Calculated properties

* TiMn4Mo in F-43m: r²SCAN formation energy 0.14 eV/atom
* As$_{3}$CdIn$_{2}$PSn in P1, #1: SOGGA11 (remark: doubtful: it includes the strain energy of another functional's geometry) formation energy -0.11 eV/atom
* WNb2Cr2N5 in Imm2: PBEsol formation energy -0.72 eV/atom
* GeC in P3m1: HSE06 formation energy 0.36 eV/atom
* SiTe$_{2}$ in I4/mcm, #140: WC (remark: doubtful: it includes the strain energy of another functional's geometry) formation energy 0.27 eV/atom
* AsP$_{5}$Sc$_{8}$Se$_{2}$ in Immm, #71: r²SCAN formation energy -1.79 eV/atom
* Au$_{2}$CuIn in P4/mmm, #123: HSE06 (remark: doubtful: it includes the strain energy of another functional's geometry) formation energy -0.14 eV/atom
* Ag$_{3}$P in Pm$\bar{3}$m, #221: revTPSS formation energy 0.41 eV/atom
* Cr$_{3}$Cu$_{7}$ in C2/m, #12: HSE06 (remark: not the ground state; doubtful: it includes the strain energy of another functional's geometry) formation energy 0.44 eV/atom
* Br$_{6}$InTi in R$\bar{3}$, #148: optB88-vdW formation energy -1.40 eV/atom
* AsRb$_{2}$Tl in Amm2, #38: PBEsol formation energy -0.27 eV/atom
* Hf3Co2Ti2Si5 in Pmm2: r²SCAN formation energy -0.24 eV/atom